Computed values

r²SCAN predicts that PdZr₂Ge₂ (P4/mbm) has an electrons per atom (filled shells, Ge 4p) of 2.9 and a band centre from the Fermi level (filled shells, Ge 4p) of -3.78 eV.